{"formula": "Zn single atom on pristine 1T-phase HfS₂ monolayer, free-standing", "xc": "RPBE on r2SCAN+rVV10 geometries", "remark": "the same calculation in r2SCAN+rVV10 missed its lab check", "maximum binding energy over all sites, relative to the free atom (positive = bound) [eV]": -0.15}
{"formula": "single Sr atom on freestanding graphene with a double vacancy", "xc": "RPBE on r2SCAN+rVV10 geometries", "remark": "the same calculation in r2SCAN+rVV10 missed its lab check", "maximum binding energy over all sites, relative to the free atom (positive = bound) [eV]": 2.25, "energy at the penetration transition state, referenced to the free atom [eV]": 2.52, "energy at the global minimum site vs. adatom on the pristine sheet [eV]": -1.89, "energy of the penetration transition state referenced to the adatom on the pristine sheet [eV]": 2.89}
{"formula": "lone platinum adatom on suspended monolayer graphene with a subnanometre pore of one missing C6 ring, its 6 rim atoms replaced by nitrogen", "xc": "r2SCAN+rVV10", "remark": "this method missed its lab check", "maximum binding energy over all sites, relative to the free atom (positive = bound) [eV]": 4.19, "adsorption energy at the most stable site relative to bulk Pt, negative if more stable than the bulk [eV]": 1.92, "energy at the global minimum site vs. adatom on the pristine sheet [eV]": -2.44}
{"formula": "one Ti atom on free-standing single-layer 1H-MoS₂ with 3 vacant S columns around one ring", "xc": "r2SCAN+rVV10", "remark": "this method missed its lab check", "maximum binding energy over all sites, relative to the free atom (positive = bound) [eV]": 5.90, "energy at the penetration transition state, referenced to the free atom [eV]": -4.07, "adsorption energy at the most stable site relative to bulk Ti, negative if more stable than the bulk [eV]": -1.02, "energy change on moving one Ti atom from the bulk to the transition state for crossing the sheet [eV]": 0.81, "energy at the global minimum site vs. adatom on the pristine sheet [eV]": -3.46, "energy of the penetration transition state referenced to the adatom on the pristine sheet [eV]": -1.63}
{"formula": "single Ir atom on unsupported monolayer hexagonal BN with one B vacancy at 2% equibiaxial tensile strain", "xc": "HSE06+rVV10 on r2SCAN+rVV10 geometries", "remark": "the same calculation in r2SCAN+rVV10 missed its lab check", "maximum binding energy over all sites, relative to the free atom (positive = bound) [eV]": 9.48, "energy at the penetration transition state, referenced to the free atom [eV]": -7.73, "energy at the global minimum site vs. adatom on the pristine sheet [eV]": -8.46, "energy of the penetration transition state referenced to the adatom on the pristine sheet [eV]": -6.72}
{"formula": "cubic Cu", "sg": "Fm-3m", "case": "substitutional-interstitial Zn-O pair (Zn on the Cu site), supercell of 108 sites, pair distance 4.03 Å, 1 shared host neighbour, O with 6 neighbouring Cu", "xc": "RPBE on rescaled r2SCAN geometries", "remark": "not checked against measurements", "binding energy Eb (positive values indicate an attractive interaction) [eV]": 0.010}
{"formula": "one Li atom on free-standing pristine monolayer 1H-WS2", "xc": "RPBE on r2SCAN+rVV10 geometries", "remark": "the same calculation in r2SCAN+rVV10 missed its lab check", "maximum binding energy over all sites, relative to the free atom (positive = bound) [eV]": 0.95, "energy at the penetration transition state, referenced to the free atom [eV]": 3.74}
{"formula": "one Co adatom on free-standing graphene with a V2(H)4 divacancy, i.e. one H bonded to each of the 4 rim atoms", "xc": "r2SCAN+rVV10", "remark": "this method missed its lab check", "maximum binding energy over all sites, relative to the free atom (positive = bound) [eV]": 1.87, "energy at the penetration transition state, referenced to the free atom [eV]": -0.61, "adsorption energy at the most stable site relative to bulk Co, negative if more stable than the bulk [eV]": 3.02, "energy change on moving one Co atom from the bulk to the transition state for crossing the sheet [eV]": 4.28, "energy at the global minimum site vs. adatom on the pristine sheet [eV]": -1.05, "energy of the penetration transition state referenced to the adatom on the pristine sheet [eV]": 0.21}
{"formula": "cubic Al", "sg": "Fm-3m", "case": "substitutional-interstitial Ta-O pair (Ta on the Al site), 108-atom host supercell", "xc": "DFT-r2SCAN", "remark": "not checked against measurements; the interaction reaches far, so further shells and periodic images may matter", "maximum binding energy among the configurations examined (attraction positive) [eV]": 0.084}
{"formula": "free-standing defect-free graphene with one W adatom, at 6% biaxial tensile strain", "xc": "HSE06+rVV10 on r2SCAN+rVV10 geometries", "remark": "the same calculation in r2SCAN+rVV10 missed its lab check", "maximum binding energy over all sites, relative to the free atom (positive = bound) [eV]": 1.27, "energy at the penetration transition state, referenced to the free atom [eV]": 0.43}
{"formula": "one Mo atom on free-standing monolayer 1H-WSe2 with one W vacancy", "xc": "r2SCAN+rVV10", "remark": "this method missed its lab check", "maximum binding energy over all sites, relative to the free atom (positive = bound) [eV]": 11.99, "energy at the penetration transition state, referenced to the free atom [eV]": -3.94, "adsorption energy at the most stable site relative to bulk Mo, negative if more stable than the bulk [eV]": -6.00, "energy change on moving one Mo atom from the bulk to the transition state for crossing the sheet [eV]": 2.05, "energy at the global minimum site vs. adatom on the pristine sheet [eV]": -11.26, "energy of the penetration transition state referenced to the adatom on the pristine sheet [eV]": -3.22}
{"formula": "Ru single atom on pristine 1T-phase HfSe₂ monolayer, free-standing", "xc": "r2SCAN+rVV10", "remark": "this method missed its lab check; may not be converged", "maximum binding energy over all sites, relative to the free atom (positive = bound) [eV]": 4.33, "energy at the penetration transition state, referenced to the free atom [eV]": -2.61, "adsorption energy at the most stable site relative to bulk Ru, negative if more stable than the bulk [eV]": 2.34, "energy change on moving one Ru atom from the bulk to the transition state for crossing the sheet [eV]": 4.07}
{"formula": "lone nickel adatom on suspended monolayer graphene with a subnanometre pore of one missing C6 ring, its 6 rim atoms replaced by nitrogen", "xc": "HSE06+rVV10 on r2SCAN+rVV10 geometries", "remark": "the same calculation in r2SCAN+rVV10 missed its lab check", "maximum binding energy over all sites, relative to the free atom (positive = bound) [eV]": 4.12, "energy at the global minimum site vs. adatom on the pristine sheet [eV]": -3.55}
{"formula": "single Sn atom on bicrystalline freestanding monolayer h-BN, 21.8° tilt boundary, 5-7 ring structure with B-B bonds", "xc": "rev-vdW-DF2 on r2SCAN+rVV10 geometries", "remark": "the same calculation in r2SCAN+rVV10 missed its lab check", "maximum binding energy over all sites, relative to the free atom (positive = bound) [eV]": 0.99, "energy at the penetration transition state, referenced to the free atom [eV]": 4.78, "energy at the global minimum site vs. adatom on the pristine sheet [eV]": -0.47, "energy of the penetration transition state referenced to the adatom on the pristine sheet [eV]": 5.30}
{"formula": "individual Fe atom on a free-standing 1H-MoS₂ membrane with a single-atom Mo vacancy", "xc": "rev-vdW-DF2 on r2SCAN+rVV10 geometries", "remark": "the same calculation in r2SCAN+rVV10 missed its lab check", "maximum binding energy over all sites, relative to the free atom (positive = bound) [eV]": 9.19, "energy at the global minimum site vs. adatom on the pristine sheet [eV]": -6.90}
{"formula": "Cs adatom on a free-standing 1H-MoS₂ monolayer with a V_S2 column vacancy (top and bottom S of the same column missing)", "xc": "r2SCAN+rVV10", "remark": "this method missed its lab check", "maximum binding energy over all sites, relative to the free atom (positive = bound) [eV]": 3.26, "energy at the penetration transition state, referenced to the free atom [eV]": 5.42, "adsorption energy at the most stable site relative to bulk Cs, negative if more stable than the bulk [eV]": -2.48, "energy change on moving one Cs atom from the bulk to the transition state for crossing the sheet [eV]": 6.20, "energy at the global minimum site vs. adatom on the pristine sheet [eV]": -1.08, "energy of the penetration transition state referenced to the adatom on the pristine sheet [eV]": 7.60}
{"formula": "Pd adatom on a free-standing 1H-MoSe₂ monolayer with a V_Se2 column vacancy (top and bottom Se of the same column missing)", "xc": "RPBE on r2SCAN+rVV10 geometries", "remark": "the same calculation in r2SCAN+rVV10 missed its lab check", "maximum binding energy over all sites, relative to the free atom (positive = bound) [eV]": 3.03, "energy at the penetration transition state, referenced to the free atom [eV]": -0.20, "energy at the global minimum site vs. adatom on the pristine sheet [eV]": -1.64, "energy of the penetration transition state referenced to the adatom on the pristine sheet [eV]": 1.19}
{"formula": "one Mo atom on free-standing monolayer 1T-PtS2 with two S vacancies, one in each face and as close as they can be", "xc": "RPBE on r2SCAN+rVV10 geometries", "remark": "the same calculation in r2SCAN+rVV10 missed its lab check; includes a lasting relaxation of the sheet; the empty opening is metastable; a lower state that displaces an atom of the sheet isn't counted", "maximum binding energy over all sites, relative to the free atom (positive = bound) [eV]": 3.72, "energy at the global minimum site vs. adatom on the pristine sheet [eV]": -1.92}
{"formula": "one chromium atom on free-standing monolayer 1H-MoTe₂ with oxygen in place of one tellurium of the upper face", "xc": "RPBE on r2SCAN+rVV10 geometries", "remark": "the same calculation in r2SCAN+rVV10 missed its lab check", "maximum binding energy over all sites, relative to the free atom (positive = bound) [eV]": 1.30, "energy at the penetration transition state, referenced to the free atom [eV]": 0.18, "energy at the global minimum site vs. adatom on the pristine sheet [eV]": -0.64, "energy of the penetration transition state referenced to the adatom on the pristine sheet [eV]": 0.84}
{"formula": "one Ru atom on free-standing monolayer 1H-MoS2 with a 21.8° tilt boundary of pentagons and heptagons, with S-S bonds", "xc": "r2SCAN+rVV10", "remark": "this method missed its lab check", "maximum binding energy over all sites, relative to the free atom (positive = bound) [eV]": 6.82, "energy at the penetration transition state, referenced to the free atom [eV]": -5.33, "adsorption energy at the most stable site relative to bulk Ru, negative if more stable than the bulk [eV]": -0.15, "energy change on moving one Ru atom from the bulk to the transition state for crossing the sheet [eV]": 1.34, "energy at the global minimum site vs. adatom on the pristine sheet [eV]": -3.97, "energy of the penetration transition state referenced to the adatom on the pristine sheet [eV]": -2.48}
{"formula": "one Cu atom on substrate-free monolayer 1H-WSe₂ with a W-centred vacancy complex that includes all six Se neighbours, three from each face", "xc": "HSE06+rVV10 on r2SCAN+rVV10 geometries", "remark": "the same calculation in r2SCAN+rVV10 missed its lab check; the empty opening is metastable", "maximum binding energy over all sites, relative to the free atom (positive = bound) [eV]": 4.15, "energy at the global minimum site vs. adatom on the pristine sheet [eV]": -3.23}
{"formula": "Sb adatom on free-standing 1L 1H-MoS₂ with a V_Mo + 3V_S defect complex of adjacent sites, cut from the upper face", "xc": "r2SCAN+rVV10", "remark": "this method missed its lab check", "maximum binding energy over all sites, relative to the free atom (positive = bound) [eV]": 2.59, "energy at the penetration transition state, referenced to the free atom [eV]": -1.46, "adsorption energy at the most stable site relative to bulk Sb, negative if more stable than the bulk [eV]": 0.20, "energy change on moving one Sb atom from the bulk to the transition state for crossing the sheet [eV]": 1.33, "energy at the global minimum site vs. adatom on the pristine sheet [eV]": -2.31, "energy of the penetration transition state referenced to the adatom on the pristine sheet [eV]": -1.18}
{"formula": "single Ta atom on a freestanding h-BN monolayer with a tetravacancy made by removing one nitrogen atom and its three nearest neighbours", "xc": "r2SCAN+rVV10", "remark": "this method missed its lab check", "maximum binding energy over all sites, relative to the free atom (positive = bound) [eV]": 14.38, "adsorption energy at the most stable site relative to bulk Ta, negative if more stable than the bulk [eV]": -6.07, "energy at the global minimum site vs. adatom on the pristine sheet [eV]": -13.57}
{"formula": "individual Al atom on a free-standing 1H-WS₂ membrane with a single-atom W vacancy", "xc": "r2SCAN+rVV10", "remark": "this method missed its lab check", "maximum binding energy over all sites, relative to the free atom (positive = bound) [eV]": 7.55, "adsorption energy at the most stable site relative to bulk Al, negative if more stable than the bulk [eV]": -3.82, "energy at the global minimum site vs. adatom on the pristine sheet [eV]": -6.47}
{"formula": "single Cu adatom on a free-standing h-BN monolayer containing a single N vacancy", "xc": "RPBE on r2SCAN+rVV10 geometries", "remark": "the same calculation in r2SCAN+rVV10 missed its lab check", "maximum binding energy over all sites, relative to the free atom (positive = bound) [eV]": 2.27, "energy at the penetration transition state, referenced to the free atom [eV]": 0.37, "energy at the global minimum site vs. adatom on the pristine sheet [eV]": -2.39, "energy of the penetration transition state referenced to the adatom on the pristine sheet [eV]": 0.26}
{"formula": "one Nb atom on free-standing graphene with a divacancy", "xc": "r2SCAN+rVV10", "remark": "this method missed its lab check", "maximum binding energy over all sites, relative to the free atom (positive = bound) [eV]": 8.29, "energy at the penetration transition state, referenced to the free atom [eV]": -6.02, "adsorption energy at the most stable site relative to bulk Nb, negative if more stable than the bulk [eV]": -1.53, "energy change on moving one Nb atom from the bulk to the transition state for crossing the sheet [eV]": 0.75, "energy at the global minimum site vs. adatom on the pristine sheet [eV]": -7.04, "energy of the penetration transition state referenced to the adatom on the pristine sheet [eV]": -4.77}
{"formula": "individual Zr atom on a free-standing 1H-TaS₂ membrane with a single-atom Ta vacancy", "xc": "rev-vdW-DF2", "remark": "the same calculation in r2SCAN+rVV10 missed its lab check", "maximum binding energy over all sites, relative to the free atom (positive = bound) [eV]": 12.49, "energy at the penetration transition state, referenced to the free atom [eV]": -8.86, "adsorption energy at the most stable site relative to bulk Zr, negative if more stable than the bulk [eV]": -6.14, "energy change on moving one Zr atom from the bulk to the transition state for crossing the sheet [eV]": -2.51, "energy at the global minimum site vs. adatom on the pristine sheet [eV]": -5.02, "energy of the penetration transition state referenced to the adatom on the pristine sheet [eV]": -1.39}
{"formula": "one Zn atom on free-standing monolayer 1T-PtSe2 with two Se vacancies, one in each face and as close as they can be", "xc": "r2SCAN+rVV10", "remark": "this method missed its lab check", "maximum binding energy over all sites, relative to the free atom (positive = bound) [eV]": 2.27, "energy at the penetration transition state, referenced to the free atom [eV]": -1.59, "adsorption energy at the most stable site relative to bulk Zn, negative if more stable than the bulk [eV]": -0.58, "energy change on moving one Zn atom from the bulk to the transition state for crossing the sheet [eV]": 0.10, "energy at the global minimum site vs. adatom on the pristine sheet [eV]": -1.98, "energy of the penetration transition state referenced to the adatom on the pristine sheet [eV]": -1.30}
{"formula": "Au adatom on a free-standing 1H-MoTe₂ monolayer with a V_Te2 column vacancy (top and bottom Te of the same column missing)", "xc": "HSE06+rVV10 on r2SCAN+rVV10 geometries", "remark": "the same calculation in r2SCAN+rVV10 missed its lab check", "maximum binding energy over all sites, relative to the free atom (positive = bound) [eV]": 3.54, "energy at the penetration transition state, referenced to the free atom [eV]": -2.84, "energy at the global minimum site vs. adatom on the pristine sheet [eV]": -2.29, "energy of the penetration transition state referenced to the adatom on the pristine sheet [eV]": -1.59}
{"formula": "individual Sn atom on a free-standing 1H-MoSe₂ membrane with a single-atom Mo vacancy", "xc": "r2SCAN+rVV10", "remark": "this method missed its lab check", "maximum binding energy over all sites, relative to the free atom (positive = bound) [eV]": 5.27, "energy at the penetration transition state, referenced to the free atom [eV]": -3.22, "adsorption energy at the most stable site relative to bulk Sn, negative if more stable than the bulk [eV]": -1.88, "energy change on moving one Sn atom from the bulk to the transition state for crossing the sheet [eV]": 0.17, "energy at the global minimum site vs. adatom on the pristine sheet [eV]": -4.16, "energy of the penetration transition state referenced to the adatom on the pristine sheet [eV]": -2.11}
{"formula": "Fe adatom on freestanding h-BN monolayer with one missing hexagonal ring (six atoms)", "xc": "HSE06+rVV10 on r2SCAN+rVV10 geometries", "remark": "the same calculation in r2SCAN+rVV10 missed its lab check", "maximum binding energy over all sites, relative to the free atom (positive = bound) [eV]": 4.72, "energy at the global minimum site vs. adatom on the pristine sheet [eV]": -4.73}
{"formula": "Cd single atom on pristine 1T-phase PtSe₂ monolayer, free-standing", "xc": "HSE06+rVV10 on r2SCAN+rVV10 geometries", "remark": "the same calculation in r2SCAN+rVV10 missed its lab check; may not be converged", "maximum binding energy over all sites, relative to the free atom (positive = bound) [eV]": 0.26, "energy at the penetration transition state, referenced to the free atom [eV]": 2.13}